First-principles data

With LDA on PBEsol geometries, we obtain for randomly placed Mo atoms on Ta sites in Ta₂N (P3̄m1) (3.0 per 100 lattice sites, or 5% of the Ta sites) a DOS at EF of 0.40 states/(eV atom).
With PBEsol + non-self-consistent spin-orbit coupling on rescaled r²SCAN geometries, we obtain for a free-standing 1.88 nm thick (110) film of Nb (Im3̄m) (8 atomic layers) a DOS at EF of 1.32 states/(eV atom).
Calculations on a free-standing 1.04 nm diameter [100] nanowire of CoSi2 (Fm-3m) (36 atoms per repeat, as Co12Si24) with PBEsol on rescaled r²SCAN geometries yield a DOS at EF of 0.528 states/(eV atom).
With RPBE on rescaled r²SCAN geometries, we obtain for a free-standing 0.47 nm diameter [111] nanowire of Au (Fm3̄m) (7 atoms per repeat) a DOS at EF of 1.17 states/(eV atom).
Calculations on a free-standing 2.28 nm thick (110) film of Cu (Fm3̄m) (18 atomic layers) with RPBE on rescaled r²SCAN geometries yield a DOS at EF of 0.310 states/(eV atom).
Calculations on randomly placed Ru vacancies in RuAl (Pm3̄m) (6.1 per 100 lattice sites, or 12% of the Ru sites) with PBEsol yield a DOS at EF of 0.76 states/(eV atom).
With LDA on PBEsol geometries, we obtain for randomly placed Ru atoms on Al sites in Ru₂Al₃ (I4/mmm) (12.0 per 100 lattice sites, or 20% of the Al sites) (remark: run without spin, though such a defect may be magnetic; a cell changed shape, which a film might not allow) a DOS at EF of 0.63 states/(eV atom).
With PBEsol + non-self-consistent spin-orbit coupling on rescaled r²SCAN geometries, we obtain for a free-standing 0.67 nm thick (110) film of W (Im3̄m) (3 atomic layers, with 7 H atoms/nm² adsorbed in an ordered layer on the top face) a DOS at EF per conductor atom of 0.708 states/(eV atom).